crystal & case & functional & remark & switching barrier from the polar form [meV per 5-atom cell] & back-switching barrier from the reversed form [meV per 5-atom cell] \\
\hline
monolayer AlGaSSe2 in the α-In2Se3 structure (bottom to top: Se-Al-S-Ga-Se) & polar phase with the 4-coordinated metal on the bottom, coherent switching, fixed cell & DFT-PBEsol & not checked against measurements & 11.83 & 387.75 \\